Computed values

DD-PBE0 on HSE06 geometries predicts that a pair made of a Li substitutional on Zn and a Mg substitutional on Zn in ZnGaInO4 in #10 (Ga and Zn ordered in rows, charge 0, spin 1/2, about C1 symmetry, nucleus: Ga with 5 O at 1.87 to 2.11 Å, 1.91 Å from the atom with the most spin) (remark: the sign means little, as η is near 1) has a ⁶⁹Ga nuclear quadrupole coupling eQV_zz/h of -13.0 MHz.

PBEsol on HSE06 geometries gives a pair made of a Cd substitutional on Ga and a Fe substitutional on Ga in GaN (charge -1, spin 5/2, about Cs symmetry, nucleus: Ga with 4 N at 1.90 to 1.96 Å, 3.2 Å from the atom with the most spin, mean of 2 alike) a ⁶⁹Ga nuclear quadrupole coupling eQV_zz/h of -9.51 MHz and a Voronoi spin population of the atom of 0.020 electrons.

HSE06 gives a pair made of a S substitutional on O and a Ga vacancy in monoclinic Ga2O3 (charge 0, spin 1/2, on the Ga site with 4 O at a mean 1.84 Å and the O site with 3 Ga at a mean 1.87 Å, about C1 symmetry, nucleus: Ga with 6 O at 1.92 to 2.13 Å, 3.63 Å from the atom with the most spin) (remark: a lower, rearranged state exists) a ⁶⁹Ga nuclear quadrupole coupling eQV_zz/h of 18.8 MHz, an asymmetry parameter η of 0.88, a Voronoi spin population of the atom of 0.000 electrons, a s-projected spin magnetization within the atom's PAW sphere of -0.001 electrons, a site-projected net spin of p character (PAW sphere) of -0.001 electrons and an atomic d spin population ρd (PAW sphere) of 0.001 electrons.